Computed values

Formula  System  Theory  Result
baddeleyite (zirconia)  Ta<sub>Zr</sub>, charge 0, spin 1/2, about C1 symmetry, nucleus: Zr with 7 O at 2.05 to 2.28 Å, 3.44 Å from the atom with the most spin  r2SCAN on HSE06 geometries  net spin on the atom (in its Voronoi cell) 0.017 electrons
cubic indium oxide  N<sub>O</sub>, net spin 2 μB at charge +3 and 1 μB at charge +2  r²SCAN  mass-weighted displacement ΔQ between the charge states (+3/+2) 3.52 amu^½ Å; largest displacement of an atom between the charge states (+3/+2) 0.20 Å